We ran r2SCAN-D4/SMD//B3LYP-D4 with 12 explicit outer waters on the acid dissociation [Ta(C$_{4}$H$_{4}$O$_{6}$)(OH)$_{3}$(H$_{2}$O)] ⇌ [Ta(C$_{4}$H$_{3}$O$_{6}$)(OH)$_{3}$]⁻ + H$_{2}$O + H⁺ in aqueous solution (ligand, in any protonation state: L-tartrate) (remark: the same calculation in ωB97M-V/SMD missed its lab check; the method's mean absolute error on like measurements is 2.6 log units) and found that its −log K$_{a}$ at 25 °C is -1.7.
We ran ωB97M-V/C-PCM//B3LYP-D4 with no outer waters and a literature proton hydration energy on the formation of the [Ge(HO$_{2}$)(OH)$_{4}$]⁻ anion by H⁺ release from aqueous [Ge(HO$_{2}$)(OH)$_{3}$(H$_{2}$O)] (ligand, in any protonation state: peroxide) (remark: the same calculation in ωB97M-V/SMD missed its lab check) and found that its −log K$_{a}$ at 25 °C is 2.5.